Formula	Symmetry	System	Theory	Remark	Result
FePd5Sb	P4/mmm	-	DFT (PBEsol)	-	energy of formation -0.23 eV/atom
LiVSe2	R3m	-	PET-OMAD-S (machine-learned potential)	-	energy of formation -0.96 eV/atom
Na<sub>2</sub>BiSbO<sub>4</sub>	C2	-	MACE-MPA-0+D3(BJ) (machine-learned potential)	-	lowest optical phonon at the zone centre (negative if imaginary) 89.95 cm⁻¹
Ta5Nb3	P4/mmm	+0.75% biaxial strain in the (001) plane	SOGGA	doubtful	energy relative to the unstrained cell 1.272 meV/atom
Pt<sub>3</sub>Cu<sub>5</sub>	P4mm	-	EAM (force field)	-	volume 12.5 Å³/atom
Zr2TiCo2Si3	Cmc21	+1% biaxial strain in the (001) plane	r2SCAN meta-GGA	-	longest distance from Si to its first shell of neighbours 2.997 Å; strain normal to the (001) plane -0.568 %
CoRh2Se4	C2/m	+5.4% shear strain between [001] and [010]	HSE06 hybrid DFT	-	calculated band gap 0.00 eV
AuInGeS<sub>4</sub>	I-4	-	PET-OMAD-S+D3(BJ) (machine-learned potential)	-	bulk modulus 42 GPa
Pd<sub>2</sub>InSn	Pmmm	-	r2SCAN meta-GGA	-	density of states within about 0.4 eV of the Fermi level 0.385 states/eV per atom
A15 Mo3Sn	Pm-3n	-	HSE06 hybrid DFT	-	volume 16.3 Å³/atom
Eu<sub>2</sub>BiSb<sub>2</sub>	Immm	-	BEEF-vdW	-	density of states within about 0.2 eV of the Fermi level 1.222 states/eV per atom; spin polarisation near the Fermi level 71.30 %; largest spin moment on one atom 6.575 μB
Zr8W	I4/mmm	-	HISS	-	calculated band gap 0.00 eV